r2SCAN+rVV10 predicts that CsPa3O2N4 in P4/mmm has a cell volume per atom of 19.1 Å^3/atom.

r²SCAN predicts that Sc2Rh3Pb2 in I4/mmm has a cell volume per atom of 19.6 Å^3/atom.

r²SCAN predicts that ThAuH in Cmcm has a cell volume per atom of 18.0 Å^3/atom.

r²SCAN predicts that BaSc2TeSe2S in Cmcm has a cell volume per atom of 26.7 Å^3/atom.

r²SCAN predicts that PrRhSi in P4/nmm has a cell volume per atom of 21.2 Å^3/atom.

r²SCAN predicts that LaNi2Ir3 in P6/mmm has a cell volume per atom of 16.2 Å^3/atom.

r²SCAN gives Ba16Sr7PtU8O48 in I4/m a cell volume per atom of 17.2 Å^3/atom.

r2SCAN+rVV10 predicts that CsTi7Bi3 in P-3m1 has a cell volume per atom of 24.0 Å^3/atom.

r²SCAN predicts that Ni3Ge2 in R-3m has a cell volume per atom of 12.9 Å^3/atom.

r²SCAN predicts that Ir2InSi2 in I4/mmm has a cell volume per atom of 16.4 Å^3/atom.

r²SCAN predicts that Ir3ZnGa2 in P-3m1 has a cell volume per atom of 13.7 Å^3/atom.

HSE06+D3 gives BiInF8 in Cmmm a cell volume per atom of 14.2 Å^3/atom.